Computed values

[r2SCAN] copper(II) chromite [I41/amd], Cu-site Ag (Ag_{Cu}), substituted fraction x = 1/4: DOS within ~0.4 eV of E_F = 0.436 states/eV per atom, spin polarization ratio near the Fermi energy = 99.67 %, net magnetic moment of the simulation cell (spin only) = 20 μB, maximum spin magnetic moment on a single atom = 2.452 μB
[r2SCAN] Co1 Fe2 Ni1 Pt2 [Amm2]: DOS within ~0.4 eV of E_F = 0.505 states/eV per atom, spin polarization ratio near the Fermi energy = -46.30 %, maximum spin magnetic moment on a single atom = 3.237 μB, E_mix (ref. FeCoPt and FeNiPt, both P63/mmc) = -1.306 meV atom⁻¹
[DSH] Na2 Sn1 Te4 Zn1 [I-4]: calculated largest energy gap near the Fermi level = 2.436 eV, calculated E_LUMO − E_HOMO = 2.436 eV
[r2SCAN+D3(BJ)-ATM] V3PO7 [R3m] (remark: doubtful): hole eff. mass (directional harmonic avg.) = 4.034 m_0
[PET-OMat-S (machine-learned potential)] In3 Mo1 Zr4 [P4/mmm], neutral Zr-on-Mo antisite defect (Zr_{Mo}), supercell size: 32 atoms, reference: pure elements: formation energy E_f = 0.82 eV
[HSE06] Mg5CdS6 [C2/m], (010) surface, 5.5 Å film: mean nearest-neighbour (NN) spacing = 2.553 Å, film thickness t from the outermost nuclear positions = 3.797 Å, minimum distance between any two atoms = 2.487 Å
[HLE17] scheelite-type LuVO4 [I41/a], Dy substituting for Lu, 1 in 4 (remark: doubtful): calculated largest energy gap near the Fermi level = 0.935 eV, calculated E_LUMO − E_HOMO = 0.732 eV [expt.: undoped LuVO4 (I41/amd): band gap 3.8 eV (single crystal)]
[r2SCAN] MoPt3Pd3 [P63/m], (0001) surface, 9.0 Å film: DOS within ~0.2 eV of E_F = 0.841 states/eV per atom